Calculated properties

Formula & Space group & Theory & Remark & Extinction coefficient at 589 nm \\
\hline
orthorhombic SnHgSe$_2$ & Pmmn, orthorhombic & r²SCAN & doubtful & 1.660 \\
SnSe2 & R-3m & LDA & doubtful & 0.559 \\
tetragonal Ba$_2$AuInO$_4$ & P4/mmm, tetragonal & HSE06 & - & 0.000 \\